Simulation summary

HfSiC2 (space group P3m1)
functional: PET-OMAD-S (machine-learned potential)
frequency of the lowest Γ-point optical mode (negative values denote imaginary frequencies): 144.1 cm⁻¹